Calculated properties

Fm-3m RbF(100) on Fm-3m BaO(100) was studied in r²SCAN+rVV10 with HSE06 band edges, where its valence offset (film less substrate) equals -3.90 eV and its conduction offset (film less substrate) equals 0.616 eV.